Simulation summary

As measured, unstrained AlN (wurtzite, P63mc) has a band gap of 6.2 eV (298 K). At the PBE0 level, wurtzite AlN ([0001]–[11̄00] shear strain: +0.75%) shows a calculated Eg (direct) of 6.505 eV.